Computed values

DFT (PBEsol) run on (010)-oriented ordered Mg₀.₅Zn₀.₅O surface (Pmc2₁), 5.6 Å thin film finished: ionization potential (IP) = 5.48 eV
DFT (PBE) run on Sn2SiGe3 (P3m1), (11-20) surface, 8.5 Å film, hydrogen-capped finished: ionization potential (IP) = 4.56 eV
hybrid DFT (HSE06) run on 3R-MoSSe (R3m), ultrathin sheet, number of layers: 4 (remark: doubtful: the step to a band edge, which was taken from another method's bands, may not hold here) finished: ionization potential (IP) = 6.21 eV
DFT (LDA) run on Al₂Ge₂S₅ (P3̄m1), ultrathin sheet, layer number N = 1 finished: ionization potential (IP) = 5.57 eV
DFT (LDA) run on ordered Sn₀.₅Ge₀.₅S (Pmc2₁), ultrathin sheet, number of layers: 2 (remark: doubtful) finished: ionization potential (IP) = 5.21 eV
DFT (PBE) run on Ga2AlAs2Sb (Imm2), (100) surface, 4.2 Å film finished: ionization potential (IP) = 5.01 eV
DFT (r2SCAN) run on CdZnO2 (P3m1), (11-20) surface, 6.8 Å film finished: ionization potential (IP) = 5.90 eV
DFT (LDA) run on Bi₂InS₂SbTe₄ (Pm), ultrathin sheet, number of layers: 2 (remark: doubtful) finished: ionization potential (IP) = 5.11 eV